First-principles data

With DFT (r2SCAN), we obtain for Co substituting for Al at the Σ9 (221)[1-10] symmetric tilt grain boundary in CsCl-type RuAl (substituting for Al 2.6 Å from the boundary plane, one solute atom per 0.80 nm²) (remark: not checked against measurements) a segregation energy from a substitutional site in bulk RuAl (negative if bound) of -0.01 eV. Calculations on manganese substituted for ruthenium at the coincidence interface of RuAl(110) and oxygen-terminated alpha-quartz SiO$_2$(0001) (substituting on the most open Ru site, one solute atom per 1.26 nm², matched at 10:6 surface cells, rotated by 0°, SiO2 strained by 1.1% and -1%) with DFT (r2SCAN) (remark: not checked against measurements; an idealized interface, with no sites tried inside the SiO2; the partner has distorted; the host has moments that may be an artifact; the interface was relaxed in a higher electronic state) yield a segregation energy from a substitutional site in bulk RuAl (negative if bound) of -1.07 eV. Calculations on titanium on Ru sites in the RuAl(110) / N-terminated TiN(111) coincidence interface (one solute atom per 1.64 nm², matched at 13:21 surface cells, rotated by 11.3°, TiN strained by 1.7% and -1.2%) with DFT (PBEsol) (remark: not checked against measurements; an idealized interface, with no sites tried inside the TiN) yield a segregation energy from a substitutional site in bulk RuAl (negative if bound) (most stable site) of -2.72 eV.